DFT results

Within DFT (r2SCAN), La8O8Te3Se [P4/mmm, no. 123] is found to have a calculated Eg of 2.39 eV. Within DFT (r2SCAN), NiPt2 [C2/m, no. 12] is found to have a (ρλ)_max (worst transport axis) of 22.6 ×10⁻¹⁶ Ω m². LaNiPtZn [R3m, no. 160] was studied in DFT (r2SCAN), where its lightness (L*) equals 81, its redness (a*) equals -2, its yellowness (b*) equals 6 and its C*ab equals 6. Within r2SCAN+rVV10, Rb3Ag3MgCl8 [R-3m, no. 166] is found to have a hull distance of 69 meV/atom, a cohesive energy Ec of 3.21 eV atom⁻¹ and a density of 3.58 g/cm3. Within DFT (r2SCAN), cubic strontium titanate [Pm-3m, no. 221] is found to have an average atomic basin volume of strontium from Bader analysis of 15.5 Å^3, an average atomic basin volume of titanium from Bader analysis of 6.6 Å^3 and an average atomic basin volume of oxygen from Bader analysis of 12.5 Å^3. Within DFT (r2SCAN), Ni2PdGe2 [Pm] is found to have an unscreened Drude plasma frequency ħω_p of 4.37 eV, a minimum unscreened plasma energy over polarizations of 3.58 eV, an energy of the lowest plasmon mode of 18.27 eV, a plasmonic figure of merit −ε′/ε″ at 633 nm of 0.14, an αs (opaque sample) of 41 % and a visible transmittance T_vis at a film thickness of 10 nm of 27 %. SrCuAl2 [Cmcm, no. 63] was studied in DFT (r2SCAN), where its C11 equals 130 GPa, its C12 equals 26.3 GPa, its C13 equals 35.1 GPa, its C22 equals 83.9 GPa, its C23 equals 18.1 GPa and its C33 equals 118 GPa. C4H10N4O2 [C2/c] was studied in r2SCAN+rVV10, where its electric field gradient Vzz at O equals -21.9 ×10²¹ V/m², its (Vxx − Vyy)/Vzz at the O site equals 0.51, its modulus of the oxygen nuclear quadrupole coupling e²Qq/h equals 13.6 MHz and its maximum oxygen nuclear quadrupole resonance (NQR) frequency equals 3.89 MHz.